DFT results

tetragonal P42/nmc ZrO₂, -2% biaxial strain relative to the polar phase's (011) plane, lowest-energy orientation for this phase; HSE06 on r2SCAN+rVV10 geometries (remark: the same calculation in r2SCAN+rVV10 missed its lab check); total energy relative to the ferroelectric orthorhombic (Pca2_1) film 15.3 meV per formula unit